DFT results

Ti$_2$MnSbO$_8$ (space group Cmmm, No. 65)
functional: r²SCAN with spin–orbit coupling
MAE per unit volume: 0.87 MJ/m³
magnetic anisotropy energy (MAE): 0.71 meV per magnetic atom